Calculated properties

amorphous InGaZnO$_{4}$, silver substitutional on indium (Ag$_{\mathrm{In}}$), mean over sites | HSE06 hybrid DFT (remark: this method failed its lab check; a learned potential made the glass) | transition level ε(+/0) measured from the VBM: 0.67 eV | transition level ε(+/0) measured down from the CBM: 2.02 eV | transition level ε(0/-) measured from the VBM: 1.53 eV | transition level ε(0/-) measured down from the CBM: 1.16 eV | transition level ε(-/2-) measured from the VBM: 2.03 eV | transition level ε(-/2-) measured down from the CBM: 0.66 eV
amorphous TiO2, Tl on Ti's site, mean over sites | r2SCAN meta-GGA (remark: the same calculation in HSE06 failed its lab check; a learned potential made the glass) | transition level ε(0/-) measured from the VBM: 0.52 eV | transition level ε(-/2-) measured from the VBM: 2.49 eV | transition level ε(2-/3-) measured from the VBM: 1.61 eV | transition level ε(-/3-) measured from the VBM: 2.05 eV
amorphous O₇₁.₄₃Ta₂₈.₅₇, Fe at an interstitial site, mean value for the sites sampled | r2SCAN meta-GGA (remark: the same calculation in HSE06 failed its lab check; a learned potential made the glass) | transition level ε(4+/3+) measured from the VBM: 0.15 eV | transition level ε(3+/2+) measured from the VBM: 1.61 eV | transition level ε(2+/+) measured from the VBM: 3.17 eV | transition level ε(+/0) measured from the VBM: 3.66 eV
amorphous HfO2, F on O's site, mean over sites | HSE06 hybrid DFT (remark: this method failed its lab check; a learned potential made the glass) | transition level ε(0/-) measured from the VBM: 4.74 eV | transition level ε(0/-) measured down from the CBM: 0.87 eV | transition level ε(+/-) measured from the VBM: 4.81 eV | transition level ε(+/-) measured down from the CBM: 0.80 eV
amorphous SrTiO3, Si on Ti's site, mean over sites | HSE06 hybrid DFT (remark: this method failed its lab check; a learned potential made the glass; the carrier often lies away from the defect) | transition level ε(0/-) measured from the VBM: 4.01 eV | transition level ε(0/-) measured down from the CBM: 0.80 eV | transition level ε(-/2-) measured from the VBM: 4.27 eV | transition level ε(-/2-) measured down from the CBM: 0.54 eV
amorphous Al2O3, interstitial O, mean over sites | r2SCAN meta-GGA (remark: the same calculation in HSE06 failed its lab check; a learned potential made the glass) | transition level ε(+/0) measured from the VBM: -0.09 eV | transition level ε(0/-) measured from the VBM: 1.11 eV | transition level ε(-/2-) measured from the VBM: 1.00 eV | transition level ε(0/2-) measured from the VBM: 1.06 eV
amorphous Si₀.₄₂₈₆N₀.₅₇₁₄, Sc substituting for Si, mean value for the sites sampled | HSE06 hybrid DFT (remark: this method failed its lab check in oxides; a learned potential made the glass; the carrier often lies away from the defect) | transition level ε(0/-) measured from the VBM: 0.70 eV | transition level ε(0/-) measured down from the CBM: 3.51 eV
amorphous Ga₄₀O₆₀, Ti at an interstitial site, mean value for the sites sampled | r2SCAN meta-GGA (remark: the same calculation in HSE06 failed its lab check; a learned potential made the glass) | transition level ε(3+/2+) measured from the VBM: 2.34 eV | transition level ε(2+/+) measured from the VBM: 2.72 eV | transition level ε(3+/+) measured from the VBM: 2.51 eV
amorphous La₄₀O₆₀, Cr substituting for La, mean value for the sites sampled | r2SCAN meta-GGA (remark: the same calculation in HSE06 failed its lab check; a learned potential made the glass) | transition level ε(3+/2+) measured from the VBM: 0.55 eV | transition level ε(2+/+) measured from the VBM: 1.10 eV | transition level ε(+/0) measured from the VBM: 1.90 eV | transition level ε(0/-) measured from the VBM: 2.63 eV
amorphous Al₂₅Hf₁₂.₅O₆₂.₅, Ge substituting for Al, mean value for the sites sampled | r2SCAN meta-GGA (remark: the same calculation in HSE06 failed its lab check; a learned potential made the glass) | transition level ε(+/0) measured from the VBM: 3.25 eV | transition level ε(0/-) measured from the VBM: 2.39 eV | transition level ε(+/-) measured from the VBM: 2.82 eV
amorphous Al₁₈.₁₈O₆₃.₆₄Zr₁₈.₁₈, N substituting for O, mean value for the sites sampled | HSE06 hybrid DFT (remark: this method failed its lab check; a learned potential made the glass) | transition level ε(+/0) measured from the VBM: 2.43 eV | transition level ε(+/0) measured down from the CBM: 2.84 eV | transition level ε(0/-) measured from the VBM: 1.89 eV | transition level ε(0/-) measured down from the CBM: 3.38 eV | transition level ε(+/-) measured from the VBM: 2.16 eV | transition level ε(+/-) measured down from the CBM: 3.11 eV
amorphous Al₅₀N₅₀, Al monovacancy, mean value for the sites sampled | r2SCAN meta-GGA (remark: the same calculation in HSE06 failed its lab check in oxides; a learned potential made the glass) | transition level ε(-/2-) measured from the VBM: 0.87 eV | transition level ε(2-/3-) measured from the VBM: 1.22 eV | transition level ε(-/3-) measured from the VBM: 1.05 eV
amorphous N₄₀O₂₀Si₄₀, Ti substituting for Si, mean value for the sites sampled | HSE06 hybrid DFT (remark: this method failed its lab check in oxides; a learned potential made the glass) | transition level ε(0/-) measured from the VBM: 2.90 eV | transition level ε(0/-) measured down from the CBM: 1.78 eV | transition level ε(-/2-) measured from the VBM: 4.13 eV | transition level ε(-/2-) measured down from the CBM: 0.56 eV
amorphous Hf₁₈.₁₈N₁₈.₁₈O₄₅.₄₅Si₁₈.₁₈, antisite O on the N site, mean value for the sites sampled | HSE06 hybrid DFT (remark: this method failed its lab check in oxides; a learned potential made the glass; the carrier often lies away from the defect) | transition level ε(+/0) measured from the VBM: 3.57 eV | transition level ε(+/0) measured down from the CBM: 0.82 eV | transition level ε(0/-) measured from the VBM: 3.64 eV | transition level ε(0/-) measured down from the CBM: 0.74 eV
amorphous Hf₁₆.₆₇O₆₆.₆₇Si₁₆.₆₇, Fe at an interstitial site, mean value for the sites sampled | HSE06 hybrid DFT (remark: this method failed its lab check; a learned potential made the glass) | transition level ε(3+/2+) measured from the VBM: 0.79 eV | transition level ε(3+/2+) measured down from the CBM: 5.15 eV | transition level ε(2+/+) measured from the VBM: 3.96 eV | transition level ε(2+/+) measured down from the CBM: 1.98 eV | transition level ε(+/0) measured from the VBM: 5.10 eV | transition level ε(+/0) measured down from the CBM: 0.84 eV
amorphous O₆₆.₆₇Si₃₃.₃₃, Gd substituting for Si, mean value for the sites sampled | r2SCAN meta-GGA (remark: the same calculation in HSE06 failed its lab check; a learned potential made the glass) | transition level ε(0/-) measured from the VBM: 1.32 eV
amorphous O₆₀Y₄₀, Yb substituting for Y, mean value for the sites sampled | HSE06 hybrid DFT (remark: this method failed its lab check; a learned potential made the glass; the carrier often lies away from the defect) | transition level ε(+/0) measured from the VBM: 0.64 eV | transition level ε(+/0) measured down from the CBM: 4.56 eV
amorphous LaAlO3, interstitial C, mean over sites | HSE06 hybrid DFT (remark: this method failed its lab check; a learned potential made the glass) | transition level ε(2+/-) measured from the VBM: 3.57 eV | transition level ε(2+/-) measured down from the CBM: 1.70 eV | transition level ε(-/4-) measured from the VBM: 3.95 eV | transition level ε(-/4-) measured down from the CBM: 1.32 eV | transition level ε(2+/4-) measured from the VBM: 3.76 eV | transition level ε(2+/4-) measured down from the CBM: 1.51 eV